First-principles data

We ran RPBE on NiS in P4₂/m (remark: doubtful) and found that its density of states within about 0.4 eV of the Fermi energy is 0.570 states/eV per atom. When AgCuAs₂S₂ in Pmn2₁ (under biaxial strain of +1% in the (001) plane, other dimensions fixed) is calculated with PBE+D3(BJ), the density of states within about 0.4 eV of the Fermi energy is 0.098 states/eV per atom. When AuCu₅Sn₆ in P3̄m1 is calculated with GGA-PBEsol, the density of states within about 0.4 eV of the Fermi energy is 0.321 states/eV per atom. We ran GGA-PBE on B2 MnNi in Pm3̄m (remark: not the ground state) and found that its density of states within about 0.4 eV of the Fermi energy is 0.841 states/eV per atom and its max. atomic spin moment m_s is 3.425 Bohr magnetons.